First-principles data

- amorphous Si3N4 surface with F and NH densities of 4.3 and 4.3 nm⁻², respectively, intact adsorbed pyridine, coverage 0.86 per nm²: r²SCAN on r²SCAN+rVV10 geometries (remark: one small patch, and a learned potential made the glass; the surface is metastable, as it has a lower form) ΔVL on adsorption with respect to the adsorbate-free substrate -1.32 eV
- pristine Si0.5Ge0.5(100) with buckled dimers in a p(2×2) arrangement, intact adsorbed ZnEt2, coverage 0.82 per nm²: r²SCAN on r²SCAN+rVV10 geometries (remark: one random arrangement of the alloy; at best metastable, as a reacted form is lower) ΔVL on adsorption with respect to the adsorbate-free substrate -0.10 eV